According to r²SCAN, Pd at the coincidence interface of Ru(0001) with Ti-terminated TiN(111) (substituting for Ru 1.2 Å from the interface plane, one solute atom per 1.01 nm², matched at 16:13 surface cells, rotated by 13.9°, TiN strained by 0.3% and 0.3%) (remark: not checked against measurements; an idealized interface, with no sites tried inside the TiN) has an impurity segregation energy with respect to the substitutional position in bulk Ru (negative = attractive) of -0.55 eV. According to r²SCAN, Pt at the (112̄2)[11̄00] symmetric tilt grain boundary of hcp Ru (replacing the least crowded ruthenium atom, one solute atom for every 0.95 nm²) (remark: this method missed its lab check) has an impurity segregation energy with respect to the substitutional position in bulk Ru (negative = attractive) of -0.19 eV. At the RPBE level, Re at the Ru(0001)/bcc Ta(110) coincidence interface (Γ = 1/0.76 atoms/nm², 6:5 interface supercell, twisted by 19.5°, Ta lattice strained 0.2% and -1.8%) (remark: not checked against measurements; an idealized interface, with no sites tried inside the Ta) shows a min E_seg vs. substitutional solute in bulk Ru (E_seg < 0: segregation favored) of -0.05 eV.